Within DFT (PBEsol), PtCoOSe [R3m] (-0.8% biaxial strain in the (0001) plane) (remark: doubtful) is found to have an electronic DOS in a window of about ±0.2 eV centered on the Fermi energy of 0.425 states/eV per atom.
Within DFT (PBEsol), WMo3 [C2/m] (-1.5% biaxial strain in the (010) plane) is found to have an average volume per atom of 15.2 A^3/atom.
Within r2SCAN meta-GGA, LiTi2MnF10 (lithium titanium manganese fluoride) [Fdd2] is found to have a largest local spin magnetic moment μ_spin of 4.610 μB.
Within SevenNet-l3i5 (machine-learned potential), InGaAl4N6 (indium gallium aluminum nitride) [Cm] (under uniaxial strain of -2.25% in the [010] direction, other dimensions fixed) is found to have an energy relative to the unstrained structure of 5.990 meV per atom and a σ (uniaxial, tension positive) of -7.476 GPa.
intermetallic Mg2PdZn [P4/mmm] (under uniaxial strain of +1% in the [001] direction, other dimensions fixed) was studied in revPBE (remark: without LO-TO splitting), where its highest phonon wavenumber at q = 0 (without LO–TO splitting) equals 269 1/cm.
A 2D slab of ordered WS1.5Se0.5 (in-plane strain: +1%, biaxial) was studied in DFT (PBE) (remark: doubtful), where its directional harmonic mean hole mass ⟨1/mh*⟩⁻¹ equals 2.310 mₑ.
CuAu2In3 [P3m1] was studied in RPBE (remark: doubtful: it includes the strain energy of another functional's geometry), where its formation energy from the elements equals 0.05 eV/atom.
intermetallic MnFe2 [Fmmm] (-3% equibiaxial strain in (001)) was studied in DFT (PBE), where its calculated bandgap energy equals 0.00 eV.
SnBiBr [P3m1] (at 1 GPa) was studied in PBEsol+D3, where its electronic DOS in a window of about ±0.2 eV centered on the Fermi energy equals 0.422 states/eV per atom and its mean carrier speed at the Fermi energy equals 8.163 10⁵ m/s.
Measurements on unstrained PbS (galena, Fm-3m) find a density of 7.4 g/cm³. Within DFT (PBE), rocksalt PbS (+1.5% equibiaxial strain in (001)) is found to have a ρ_calc of 7.159 g/cm3, a mean nearest-neighbour (NN) spacing of 2.990 Å, a shortest center-to-vertex distance in the Pb coordination polyhedron of 2.990 Å, a first-shell Pb bond distance (max.) of 3.046 Å and a strain perpendicular to the (001) plane of -0.373 %.
Within DFT (PBEsol), HfNbTi2Si4 (hafnium niobium titanium silicide) [Pmmm] (-0.75% equibiaxial strain in (100)) is found to have an electronic DOS in a window of about ±0.2 eV centered on the Fermi energy of 0.558 states/eV per atom, an energy relative to the unstrained structure of 1.269 meV per atom and a direction-averaged in-plane stress σip (positive for tension) of -1.528 GPa.
Within DFT (PBE), ordered Ge1.5Si1.5N4 [C2] (+2.4% equibiaxial strain in (010)) (remark: doubtful) is found to have a directional harmonic mean hole mass ⟨1/mh*⟩⁻¹ of 1.473 mₑ and an energy relative to the unstrained structure of 11.85 meV per atom.
Within DFT (PBEsol), NiAs-type NiTe is found to have a DOS at the Fermi level of 0.558 states/eV per atom and a mean carrier speed at the Fermi energy of 5.184 10⁵ m/s.
BiSbSe3 [Immm] was studied in LAK, where its electronic DOS in a window of about ±0.2 eV centered on the Fermi energy equals 0.464 states/eV per atom.
LaTi2SbO6 [Cm] (under 16 GPa) was studied in AM05, where its average volume per atom equals 11.2 A^3/atom.
ordered Sc0.25Al0.75N [Cm] was studied in SCAN, where its me* equals 0.32 mₑ.